Simulation summary

As2TeSe2 (space group C2/m)
functional: r2SCAN+rVV10 shifted to the HSE06 gap
refractive index at 589 nm for light polarized at 37° to a: 4.50
n at 589 nm along the indicatrix axis 42° from the crystallographic c axis: 5.50
b-axis refractive index at 589 nm: 6.02

La2P3N7 (space group C2/c)
functional: r2SCAN shifted to the HSE06 gap
refractive index at 589 nm for light polarized at 36° to a: 2.23
n at 589 nm along the indicatrix axis 15° from the crystallographic c axis: 2.25
b-axis refractive index at 589 nm: 2.33

RbCo2CrCl8 (space group R-3)
functional: r2SCAN+U+rVV10 shifted to the HSE06 gap
refractive index at 589 nm (E ⊥ c): 1.93
RI at 589 nm (along c): 1.96

C16H12O5 (space group P-1)
functional: r2SCAN+rVV10 shifted to the HSE06 gap
refractive index at 589 nm for light polarized almost perpendicular to the bc plane: 1.59
n at 589 nm along the indicatrix axis 36° from the crystallographic c axis: 2.23
RI at 589 nm (vibration direction 29° from b): 2.42

LiCu2F4 (space group P21/m)
functional: r2SCAN shifted to the HSE06 gap
n at 589 nm along the indicatrix axis 34° from the crystallographic c axis: 0.06
b-axis refractive index at 589 nm: 1.33
refractive index at 589 nm for light polarized at 39° to a: 1.61

Sc(NO3)2(OH)·3H2O (space group P-1)
functional: r2SCAN+rVV10 shifted to the HSE06 gap
n at 589 nm along the indicatrix axis 38° from the crystallographic c axis: 1.45
RI at 589 nm (vibration direction 37° from b): 1.67
refractive index at 589 nm for light polarized at 32° to a: 1.73

Ba2CuF6 (space group I4/mmm)
functional: r2SCAN shifted to the HSE06 gap
refractive index at 589 nm (E ⊥ c): 1.60
RI at 589 nm (along c): 1.56

CsKTlCl3 (space group P21/m)
functional: r2SCAN+rVV10 shifted to the HSE06 gap
b-axis refractive index at 589 nm: 1.76
refractive index at 589 nm for light polarized almost perpendicular to the bc plane: 1.77
n at 589 nm along the indicatrix axis 4° from the crystallographic c axis: 1.80

C24H32Br2N4O6 (space group P-1)
functional: r2SCAN+rVV10 shifted to the HSE06 gap
n at 589 nm along the indicatrix axis 46° from the crystallographic c axis: 1.53
refractive index at 589 nm for light polarized at 47° to a: 1.78
RI at 589 nm (vibration direction 27° from b): 1.93

RbKF3 (space group Imma)
functional: r2SCAN shifted to the HSE06 gap
n_a(589 nm): 1.35
b-axis refractive index at 589 nm: 1.36
RI at 589 nm (along c): 1.58

Sr2(CN2)I2 (space group C2/m)
functional: r2SCAN+rVV10 shifted to the HSE06 gap
b-axis refractive index at 589 nm: 1.85
n at 589 nm along the indicatrix axis 20° from the crystallographic c axis: 1.85
refractive index at 589 nm for light polarized at 14° to a: 2.08

RbVCl3 (space group P63/mmc)
functional: r2SCAN+U+rVV10 shifted to the HSE06 gap
refractive index at 589 nm (E ⊥ c): 1.75
RI at 589 nm (along c): 1.82

Rb(H2S)(SH) (space group P-1)
functional: r2SCAN+rVV10 shifted to the HSE06 gap
RI at 589 nm (vibration direction 33° from b): 1.74
n at 589 nm along the indicatrix axis 7° from the crystallographic c axis: 1.82
refractive index at 589 nm for light polarized at 44° to a: 1.97

Ba2Te3O8 (space group C2/c)
functional: r2SCAN+rVV10 shifted to the HSE06 gap
b-axis refractive index at 589 nm: 1.73
refractive index at 589 nm for light polarized at 49° to a: 1.73
n at 589 nm along the indicatrix axis 40° from the crystallographic c axis: 1.83

Fr3Ag2F9 (space group P-3m1)
functional: r2SCAN shifted to the HSE06 gap
refractive index at 589 nm (E ⊥ c): 2.23
RI at 589 nm (along c): 2.12

TlGaGeF6 (space group C2)
functional: r2SCAN shifted to the HSE06 gap
b-axis refractive index at 589 nm: 1.61
principal refractive index at 589 nm (axis nearly normal to the ab plane): 1.63
refractive index at 589 nm for light polarized at 3° to a: 1.64

ZnBeSe2 (space group Pmc21)
functional: r2SCAN shifted to the HSE06 gap
n_a(589 nm): 2.49
b-axis refractive index at 589 nm: 2.52
RI at 589 nm (along c): 2.53

K3Ce2USe6 (space group C2/m)
functional: r2SCAN+rVV10 shifted to the HSE06 gap
b-axis refractive index at 589 nm: 2.14
refractive index at 589 nm for light polarized at 3° to a: 2.15
principal refractive index at 589 nm (axis nearly normal to the ab plane): 2.21

C4H12BrP (space group P63mc)
functional: r2SCAN+rVV10 shifted to the HSE06 gap
refractive index at 589 nm (E ⊥ c): 1.60
RI at 589 nm (along c): 1.59

C4H9NO3 (space group P212121)
functional: r2SCAN+rVV10 shifted to the HSE06 gap
n_a(589 nm): 1.55
b-axis refractive index at 589 nm: 1.62
RI at 589 nm (along c): 1.52

CsTlIn2Br8 (space group I-4)
functional: r2SCAN+rVV10 shifted to the HSE06 gap
refractive index at 589 nm (E ⊥ c): 1.92
RI at 589 nm (along c): 1.91

MgMn5Cr(PO4)6 (space group P1)
functional: r2SCAN+U shifted to the HSE06 gap
refractive index at 589 nm for light polarized at 59° to a: 1.75
RI at 589 nm (vibration direction 46° from b): 1.82
refractive index at 589 nm for light polarized at 35° to a: 1.90

Cs3Sm2TbSe6 (space group C2/m)
functional: r2SCAN+rVV10 shifted to the HSE06 gap
refractive index at 589 nm normal to the ab plane: 2.36
n_a(589 nm): 2.48
b-axis refractive index at 589 nm: 2.48

calcite-type VBO3 (space group R-3c)
functional: r2SCAN+U shifted to the HSE06 gap
refractive index at 589 nm (E ⊥ c): 2.06
RI at 589 nm (along c): 2.01

K3Li2PbF9 (space group P-3m1)
functional: r2SCAN shifted to the HSE06 gap
refractive index at 589 nm (E ⊥ c): 1.48
RI at 589 nm (along c): 1.51

angelellite (Fe4O3(AsO4)2)
functional: r2SCAN+U shifted to the HSE06 gap
n at 589 nm along the indicatrix axis 13° from the crystallographic c axis: 2.09
refractive index at 589 nm for light polarized almost perpendicular to the bc plane: 2.13
RI at 589 nm (vibration direction 10° from b): 2.22

CuSbO3F (space group P-1)
functional: r2SCAN shifted to the HSE06 gap
refractive index at 589 nm for light polarized at 39° to a: 1.90
RI at 589 nm (vibration direction 47° from b): 2.04
n at 589 nm along the indicatrix axis 15° from the crystallographic c axis: 2.24

FrNaS (space group P4/nmm)
functional: r2SCAN+rVV10 shifted to the HSE06 gap
refractive index at 589 nm (E ⊥ c): 2.08
RI at 589 nm (along c): 2.09

CaAuP (space group Pnma)
functional: r2SCAN shifted to the HSE06 gap
n_a(589 nm): 5.08
b-axis refractive index at 589 nm: 3.96
RI at 589 nm (along c): 4.31

Li2LaBiSe4 (space group P2/m)
functional: r2SCAN+rVV10 shifted to the HSE06 gap
n_a(589 nm): 3.21
refractive index at 589 nm normal to the ab plane: 3.27
b-axis refractive index at 589 nm: 3.37

Na2Pb3S4 (space group C2/m)
functional: r2SCAN+rVV10 shifted to the HSE06 gap
n at 589 nm along the indicatrix axis 57° from the crystallographic c axis: 2.91
b-axis refractive index at 589 nm: 3.25
refractive index at 589 nm for light polarized at 18° to a: 3.26

V4O7F5 (space group P1)
functional: r2SCAN+U shifted to the HSE06 gap
refractive index at 589 nm for light polarized at 35° to a: 1.95
RI at 589 nm (vibration direction 21° from b): 2.22
n at 589 nm along the indicatrix axis 14° from the crystallographic c axis: 2.45